Calculations on thermal ALD of tungsten on the (110) surface of W from bis(cyclopentadienyl)tungsten dihydride and then H$_{2}$O (doses: 10 Pa for 2 s then 100 Pa for 10 s, with 5 s purges) with a mean-field microkinetic model on RPBE//rev-vdW-DF2 (worse than guessing on published processes) (remark: this model missed its lab check; the precursor already loosens a ligand as it lands; the model has no sink for the precursor's carbon, so any that stays limits growth; saturation is unsure, as dense layers rebuild the surface; no growth of W, with solid WC favoured; that may be false, as this functional puts deposition too far uphill) yield a net W growth per cycle (400 °C) of 0.038 atoms/nm².